Computed values

the reaction RuO(dmbd)* → RuO* + dmbd* on Ru(0001), dmbd: 2,3-dimethylbutadiene by rev-vdW-DF2 (remark: this method puts whole depositions too far uphill) => reaction energy E$_{rxn}$, non-interacting separate adsorbates -0.24 eV
monoclinic hafnium oxide, Hf-site Ir, net spin 1 μB at charge -4 and 0 μB at charge -5, in a metastable form at charge -4 by r2SCAN (remark: it has rearranged away from the named sites; one charge is never the lowest (negative U); this method missed its lab check) => trap level E$_{t}$ − E$_{v}$ (4−/5−) 3.70 eV, trap depth E$_{c}$ − E$_{t}$ (4−/5−) 0.89 eV
α-alumina, Al-site C paired with an Al-site vacancy, charge 0, spin 1, about C1 symmetry by PBEsol on HSE06 geometries (remark: the ground state is unsure) => total aluminum spin population -0.01 electrons, total carbon spin population 0.00 electrons, total oxygen spin population 2.01 electrons
the aqueous cleavage of the Si-H bond of Si(SiH3)F2-H (a cluster model of silicon) by F⁻, 3 further explicit waters, etchant at 1 mol/L, an alternative to the lowest path found, associative path by LC-ωPBE-D3(BJ)/SMD//B3LYP-D4 (remark: this method missed its lab check) => Gibbs energy of activation at 25 °C taken as the largest increase from the reactants or any preceding minimum 106.0 kJ mol⁻¹
amorphous InGaZnO_x (In/Ga/Zn molar ratio 1/2/1), O atom (bonded to 1 In, 1 Ga and 1 Zn; 2.57 Å from the defect) at an O vacancy holding two H (charge 0; as two H on metals; the missing O was bonded to 1 In, 2 Ga and 1 Zn; nearest metals Ga at 1.8 Å, Ga at 2.1 Å, In at 2.1 Å, Zn at 2.6 Å and Zn at 3.6 Å) by r2SCAN (remark: such values missed their lab check; a learned potential made the glass) => ¹⁷O quadrupole coupling constant (C_Q) 4.62 MHz, EFG asymmetry parameter η 0.34
α-AlF$_{3}$(01-12) with a single AlF$_{3}$ ad-unit, reaction Al* + 3 F* + 2 SiI4(g) → AlFI2(g) + 2 SiFI3(g) at the added Al atom (originally bonded to 5 F), 1.92 nm² cell by HSE06-D3(BJ)//r2SCAN+rVV10 (remark: r2SCAN+rVV10 missed its lab check on which materials etch) => overall reaction energy, normalized per atom removed 2.85 eV
thermal atomic layer deposition of iridium on the Ir(111) surface from Ir(EtCp)(cod) followed by CH$_{3}$OH, doses: 10 Pa for 2 s then 100 Pa for 10 s, with 5 s purges, cod: 1,5-cyclooctadiene by a mean-field microkinetic model on rev-vdW-DF2 (worse than guessing on published processes) (remark: this model missed its lab check; the model has no sink for the precursor's carbon, so any that stays limits growth; no growth of Ir, with solid C favoured; that may be false, as this functional puts deposition too far uphill) => net Ir growth per cycle at 100 °C 0.00 atoms/nm², net Ir growth per cycle at 200 °C 0.00 atoms/nm², net Ir growth per cycle at 300 °C 0.00 atoms/nm², net Ir growth per cycle at 400 °C 0.00 atoms/nm²
polar orthorhombic (Pca21) HfO2 with Nb on 6.25% of the cation sites and N on 3.12% of the anion sites, stress-free, one quasi-random Hf30Nb2O62N2 cell, single domain, axis 1 the long one and 3 along the polarization as counted from fluorite by LDA (remark: not checked against measurements) => C44 95 GPa, C55 100 GPa, C66 142 GPa
zinc-blende BP (F-43m), W on B's site, charge -1, no free-carrier scattering, 1e20 defects/cm³ by HSE06 (partly with r2SCAN force constants) + T-matrix and Boltzmann transport (remark: the same calculation in r2SCAN missed its lab check on dopants that give free carriers; from a small supercell, whose images affect the defect strongly) => average inverse phonon lifetime due to defects at 1.5 THz 1.8 ns⁻¹, average inverse phonon lifetime due to defects at 2 THz 9.4 ns⁻¹, average inverse phonon lifetime due to defects at 3 THz 820 ns⁻¹, average inverse phonon lifetime due to defects at 4 THz 140 ns⁻¹, average inverse phonon lifetime due to defects at 6 THz 88 ns⁻¹, average inverse phonon lifetime due to defects at 8 THz 170 ns⁻¹
gaseous WO2(NH2)⁻, anion of: amidodioxotungsten by ωB97M-V//ωB97X-D3(BJ) => ground-state multiplicity 1
β-Ga$_{2}$O$_{3}$:Si (C2/m, [Si] = 6.3×10²⁰ cm⁻³, on 1.67% of Ga sites), periodic array of neutral dopants, site beside 4 O, at the undoped r2SCAN lattice, no spin-orbit coupling by TASK on r2SCAN geometries (remark: not checked against measurements) => Fermi level referenced to the CBM in the charged, jellium-compensated undoped cell with as many conduction electrons 0.776 eV
Mo(110)-(2×1) with 0.5 ML of O in threefold hollow sites, Si atom (in SiH2; bonded to 2 H, and to 2 O of the surface) of reacted SiH2I2 (split into SiH2 (on O) and 2 × I (on Mo)), coverage 0.89 per nm² by r2SCAN on r2SCAN+rVV10 geometries (remark: other products may be lower) => atoms-in-molecules (AIM) charge on Si in the ground state 2.88 e, Si Bader charge (core-hole state, incl. hole charge) 2.47 e, Bader electron gain ΔN of the adsorbate in response to core ionization (overestimates the transferred charge) 0.78
amorphous In_2Ga_1Zn_2O_x by DD-PBE0 (remark: a learned potential made the glass; larger cells give narrower gaps) => theoretical band gap including tail states 3.16 eV
bare W(110), reaction [C2H3O2]* + WCl5 → Cl* + [C2H3O2]WCl4* at a full inhibitor layer of acetic acid (bound by AcOH → C2H3O2* + ½ H2; 7.4 per nm²), less one molecule per cell,, 1.48 nm² cell by optB88-vdW//r2SCAN+rVV10 (remark: not checked against measurements; a structure isn't fully relaxed; from a constrained structure, not a true saddle; the true top may be higher) => apparent activation energy relative to the separated reactants 0.77 eV
SiOC(CH$_{3}$)(CHC(CH$_{3}$)(O))(a) fragmentation to acac(a) + Si(a) on (111)-oriented nickel, acac: acetylacetonate by rev-vdW-DF2 (remark: not checked against measurements) => reaction energy E$_{rxn}$, non-interacting separate adsorbates 0.35 eV
polar Pca2₁ phase of Hf$_{0.5}$Zr$_{0.5}$O$_{2}$ with 12.5 cat.% Ce, (111) film at +2% biaxial strain, one quasi-random Hf14Zr14Ce4O64 cell, single domain, axis 1 the long one and 3 along the polarization as counted from fluorite by r2SCAN+rVV10 (remark: not checked against measurements) => C44 79 GPa, C55 64 GPa, C66 99 GPa
clean Si(001) 2×1, reaction AsH3(g) → AsH2* + H* (dissociative adsorption; AsH2 goes to the Ga atom and H to the Si atom) at the two atoms of one dimer (bare Si and bare Ga), 2.36 nm² cell by transition-state theory on HSE06-D3(BJ)//r2SCAN+rVV10 (remark: r2SCAN+rVV10 missed its lab check on barriers; a lower path may exist) => base-10 logarithm of the per-site rate (s⁻¹, per free site) of barrier crossing from the gas at 1 Torr and 400 °C 3.1, base-10 logarithm of the per-site rate (s⁻¹, per free site) of barrier crossing from the gas at 1 Torr and 600 °C 3.2, base-10 logarithm of the per-site rate (s⁻¹, per free site) of barrier crossing from the gas at 1 Torr and 800 °C 3.3, base-10 logarithm of the per-site rate (s⁻¹, per free site) of barrier crossing from the gas at 1 Torr and 1000 °C 3.4
In2O3 (Ia-3) with Y on 3.12% of the In sites (9.5×10²⁰ cm⁻³), periodic array of neutral dopants, site beside 6 O, at the undoped r2SCAN lattice, site symmetry 2, no spin-orbit coupling by TASK on r2SCAN geometries (remark: not checked against measurements; another form is close in energy, and other methods may prefer it) => CB velocity ratio (doped/undoped, corrected for zone folding, at the E$_{F}$ expected for 1 e⁻ per dopant) 0.99, unfolded CB spectral weight at E$_{F}$ assuming 1 e⁻ per dopant 97 %, Y character of the conduction band at the Fermi level corresponding to one electron per dopant 0.5 %, projected weight of the undoped conduction band on the atom to be replaced, at the level one electron per dopant would reach 1.7 %
InGaZnO4 (P2/m), Si on Ga's site next to a vacancy of Ga, Ga and Zn ordered in rows, charge -2, C1 symmetry by HSE06 at r2SCAN's lattice => average distance between the defect Si atom and 2 neighboring O atoms 1.624 angstrom
gas-phase reaction In(iPr)Cl2 → InHCl2 + propene by transition-state theory on r2SCAN-D4//PBE0-D3(BJ) (remark: not checked against measurements) => log10 k∞ (s⁻¹) at 200 °C -9.1, log10 k∞ (s⁻¹) at 300 °C -5.2, log10 k∞ (s⁻¹) at 400 °C -2.4
gaseous TeH(NHMe), name: hydrido(methylamido)tellurium by r2SCAN-D4//ωB97X-D3(BJ) (remark: not checked against measurements) => vertical ionisation energy (VIE) 8.38 eV, adiabatic ionization potential 7.59 eV, EA (adiabatic, anion made up of loosely associated fragments) 0.69 eV, negative-ion vertical detachment energy (ion made up of loosely held fragments) 2.36 eV
Ta$_{2}$Si (ditantalum silicide) (I4/mcm), 0.2 at.% excess Ta by r2SCAN + transition-state theory with r2SCAN vibrations (remark: this method missed its lab check on diffusion in compounds; a lower path may exist) => activation energy for net-transport (non-tracer) diffusion of Ta in the basal plane at 300 °C 5.72 eV, log10[D_Ta (cm² s⁻¹)] for net mass transport, not tracer diffusion, at 100 °C, ⊥ c -77.6, log10[D_Ta (cm² s⁻¹)] for net mass transport, not tracer diffusion, at 300 °C, ⊥ c -50.5, log10[D_Ta (cm² s⁻¹)] for net mass transport, not tracer diffusion, at 400 °C, ⊥ c -43.1, D$_{0}$ of Ta for net transport (not tracer), ⟂ c 0.6 cm²/s, activation volume for Ta diffusion perpendicular to the c axis, net transport rather than tracer 1.10 atomic volumes
gas-phase EI fragmentation pathway CHFBr$_{2}$ + e⁻ → CHFBr + Br⁺ + 2e⁻ by PBE0-D3(BJ)//ωB97X-D3(BJ) => thermochemical threshold E$_{th}$(0 K) 14.46 eV
amorphous Si3N4 with 4.3 F and 4.3 NH per nm², band of the antisymmetric Si-N stretch of NH bonded to two Si (mixed with the bend of NH bonded to two Si; one mode per cell), 1.2 nm² cell by PBEsol (remark: not checked against measurements; one small patch, and a learned potential made the glass; rough, from few k-points) => per-cell infrared absorption intensity summed over x and y in the surface plane 290 km/mol
low quartz (silica), Si-site Mg paired with F at an interstitial site, charge -2, spin 1/2, about C1 symmetry, nucleus: Mg with 4 O at 1.89 to 2.19 Å and 1 F at 2.09 Å, part of the defect, 2.19 Å from the atom with the most spin by DD-PBE0 on HSE06 geometries => ²⁵Mg quadrupolar coupling constant C$_{Q}$ 12.9 MHz, Voronoi atomic spin population ρ 0.002 electrons
reaction BC* → B* + C* on Ni/Si-terminated NiSi(111) by RPBE//rev-vdW-DF2 (remark: not checked against measurements; the surface itself rearranges) => reaction energy E$_{rxn}$, non-interacting separate adsorbates 0.03 eV
β-Ga$_{2}$O$_{3}$ (space group C2/m) doped with 1.6×10²¹ cm⁻³ I (2.78% substitution on the O sublattice), periodic array of neutral dopants, site beside 3 Ga (1 of them tetrahedral), at the undoped r2SCAN lattice, no spin-orbit coupling by r2SCAN (remark: not checked against measurements; forms that distort the whole host were lower) => Fermi level referenced to the CBM in the charged, jellium-compensated undoped cell with as many conduction electrons 1.364 eV
AlN(0001) with 3/4 ML NH$_{2}$ and 1/4 ML NH$_{3}$ on the top-layer Al atoms, reaction Mo(cht)(CO)3 → Mo(cht)(CO)2* + CO (Mo(cht)(CO)3 = tricarbonyl(cycloheptatriene)molybdenum), 1.00 nm² cell, gas at 10 Pa by transition-state theory on HSE06-D3(BJ)//r2SCAN+rVV10 (remark: r2SCAN+rVV10 missed its lab check on sticking probabilities; the polar slab has an unscreened field) => log10 of the net turnover frequency in s⁻¹ at 150 °C, neglecting competing reactions -13.9, log10 of the net turnover frequency in s⁻¹ at 250 °C, neglecting competing reactions -11.4, log10 of the net turnover frequency in s⁻¹ at 350 °C, neglecting competing reactions -9.8, log10 of the net turnover frequency in s⁻¹ at 450 °C, neglecting competing reactions -8.5
gas-phase dissociative ionization e⁻ + SiF(OMe) → Si(OMe)⁺ + F + 2 e⁻ by r2SCAN-D4//ωB97X-D3(BJ) (remark: not checked against measurements) => thermochemical threshold E$_{th}$(0 K) 12.79 eV
gas-phase reaction PbCl2 → PbCl + Cl by r2SCAN-D4//PBE0-D3(BJ) (remark: spin-orbit coupling is treated only roughly) => BDE_298 332.9 kJ mol⁻¹
vacant N site near the interface of SiO$_{2}$ on Si$_{3}$N$_{4}$, 5.8 Å into the amorphous Si3N4 from interface 1, at a site bonded to 3 Si by HSE06 (remark: one site in one model; the carrier is trapped on other atoms nearby) => total spin moment in charge state +2 1 μB, shortest Si-Si distance across the vacancy in charge state +2 2.38 angstrom, maximum on-site spin moment from Hirshfeld partitioning, on N, charge state +2 0.59 μB
reaction SiHI3* → SiHI2* + I* on Si-terminated ZrSi2(021) (axes c < a < b) by rev-vdW-DF2 (remark: not checked against measurements) => reaction energy E$_{rxn}$, non-interacting separate adsorbates -1.78 eV